{"formula": "GaZn2LiO4", "sg": "#121", "case": "neutral V_Zn center, 32-atom simulation cell", "xc": "r²SCAN", "average outward displacement of the defect's nearest neighbors [angstrom]": 0.247, "largest displacement magnitude among host-lattice atoms [angstrom]": 0.256}
{"formula": "EuMg2H6", "sg": "P4/mmm", "case": "neutral H vacancy (14-fold site), 36-atom cell", "xc": "GGA-PBEsol", "average outward displacement of the defect's nearest neighbors [angstrom]": -0.017, "largest displacement magnitude among host-lattice atoms [angstrom]": 0.059}
{"formula": "HfGe3O8", "sg": "#10", "case": "neutral V_O center (site 1 of 4), 48-atom simulation cell", "xc": "r²SCAN", "average outward displacement of the defect's nearest neighbors [angstrom]": 0.020, "largest displacement magnitude among host-lattice atoms [angstrom]": 0.243}
{"formula": "GaYGe", "sg": "#156", "case": "neutral V_Y center, 24-atom simulation cell", "xc": "r²SCAN", "average outward displacement of the defect's nearest neighbors [angstrom]": -0.069, "largest displacement magnitude among host-lattice atoms [angstrom]": 0.117}
{"formula": "ZnSc3O", "sg": "#221", "case": "neutral V_Sc center, 40-atom simulation cell", "xc": "r²SCAN", "average outward displacement of the defect's nearest neighbors [angstrom]": 0.052, "largest displacement magnitude among host-lattice atoms [angstrom]": 0.145}
{"formula": "Al6Ni3Co2Ru", "sg": "#107", "case": "neutral V_Co center (14-fold site), 24-atom simulation cell", "xc": "r²SCAN", "average outward displacement of the defect's nearest neighbors [angstrom]": -0.015, "largest displacement magnitude among host-lattice atoms [angstrom]": 0.059}
{"formula": "Mo2V2Se7Te", "sg": "Cm", "case": "neutral Se vacancy (site 6 of 7), 24-atom cell", "xc": "rVV10", "average outward displacement of the defect's nearest neighbors [angstrom]": 0.323, "largest displacement magnitude among host-lattice atoms [angstrom]": 0.578}
{"formula": "Ir2Cu3Al3", "sg": "P3m1", "case": "neutral Ir vacancy (next to 4 Al and 7 Cu), 32-atom cell", "xc": "r²SCAN", "average outward displacement of the defect's nearest neighbors [angstrom]": -0.090, "largest displacement magnitude among host-lattice atoms [angstrom]": 0.255}
{"formula": "SnHf2Se5Te", "sg": "#8", "case": "neutral V_Se center (site 4 of 5), 27-atom simulation cell", "xc": "r2SCAN+D3(BJ)", "average outward displacement of the defect's nearest neighbors [angstrom]": 0.151, "largest displacement magnitude among host-lattice atoms [angstrom]": 0.304}
{"formula": "Ta5Sb4", "sg": "I4/m", "case": "neutral Ta vacancy (13-fold site), 27-atom cell", "xc": "r²SCAN", "average outward displacement of the defect's nearest neighbors [angstrom]": -0.017, "largest displacement magnitude among host-lattice atoms [angstrom]": 0.208}
{"formula": "CuCo7Ta3Ti", "sg": "#156", "case": "neutral V_Co center (next to 6 Co), 36-atom simulation cell", "xc": "r²SCAN", "remark": "doubtful", "average outward displacement of the defect's nearest neighbors [angstrom]": -0.072, "largest displacement magnitude among host-lattice atoms [angstrom]": 0.080}
{"formula": "IrLaSbO", "sg": "#129", "case": "neutral Ir_La center, 32-atom simulation cell", "xc": "r²SCAN", "average outward displacement of the defect's nearest neighbors [angstrom]": 0.012, "largest displacement magnitude among host-lattice atoms [angstrom]": 0.066}